formula  symmetry  theory  remark  E_mix (ref. Na₄Cl₃Br and Ag₄Cl₃Br, both Pm3̄m) [meV/atom]
AgNa₃Cl₃Br  Pm3̄m  hybrid DFT (HSE06)  doubtful: it includes the strain energy of another functional's geometry  8.139